Calculated properties

When the gas-phase dissociation GaMe2(SiMe3) → GaMe2 + SiMe3 is calculated with B2GP-PLYP-D3(BJ)//ωB97X-D3(BJ) (remark: not checked against measurements), the bond cleavage energy at 0 K is 2.95 eV.

When the gas-phase dissociation CoI → Co + I is calculated with PBE0-D3(BJ)//ωB97X-D3(BJ) (remark: not checked against measurements; includes a large, rough spin-orbit shift), the bond cleavage energy at 0 K is 2.78 eV.

When the gas-phase dissociation SnH2(tBu) → SnH2 + tBu is calculated with B2GP-PLYP-D3(BJ)//ωB97X-D3(BJ) (remark: not checked against measurements), the bond cleavage energy at 0 K is 1.36 eV.

We ran B2GP-PLYP-D3(BJ)//ωB97X-D3(BJ) on the gas-phase dissociation Rh(Me-amd)(CO)2 → Rh(Me-amd)(CO) + CO (Me-amd: N,N'-dimethylacetamidinato) (remark: not checked against measurements) and found that its bond cleavage energy at 0 K is 2.38 eV.

We ran ωB97M-V//ωB97X-D3(BJ) on the gas-phase dissociation CH3CF2 → CH3CF + F (parent molecule: 1,1-difluoroethyl radical) (remark: not checked against measurements) and found that its bond cleavage energy at 0 K is 4.57 eV.

When the gas-phase dissociation SH(NMe2) → S(NMe2) + H is calculated with PBE0-D3(BJ)//ωB97X-D3(BJ) (remark: not checked against measurements), the bond cleavage energy at 0 K is 2.78 eV.

We ran ωB97M-V//ωB97X-D3(BJ) on the gas-phase dissociation CrOF → CrF + O (remark: not checked against measurements; unsure, as CCSD(T) disagrees) and found that its bond cleavage energy at 0 K is 4.84 eV.

We ran PBE0-D3(BJ)//ωB97X-D3(BJ) on the removal of one oxygen atom from an isolated ReO2Cl3 molecule to leave ReOCl3 (remark: not checked against measurements) and found that its bond cleavage energy at 0 K is 4.38 eV.

When the removal of one chlorine atom from an isolated MoCl2 molecule to leave MoCl is calculated with r2SCAN-D4//ωB97X-D3(BJ) (remark: not checked against measurements), the bond cleavage energy at 0 K is 3.96 eV.

When the removal of one oxygen atom from an isolated RuO2F molecule to leave RuOF is calculated with B2GP-PLYP-D3(BJ)//ωB97X-D3(BJ) (remark: not checked against measurements; a ground state's spin is unsure; spin-contaminated), the bond cleavage energy at 0 K is 5.07 eV.

We ran CCSD(T)//ωB97X-D3(BJ) on the gas-phase dissociation AlHEt → AlH + C2H5 (remark: not checked against measurements) and found that its bond cleavage energy at 0 K is 1.68 eV.

We ran B2GP-PLYP-D3(BJ)//ωB97X-D3(BJ) on the removal of one fluorine atom from an isolated SnFBr3 molecule to leave SnBr3 (remark: not checked against measurements) and found that its bond cleavage energy at 0 K is 4.46 eV.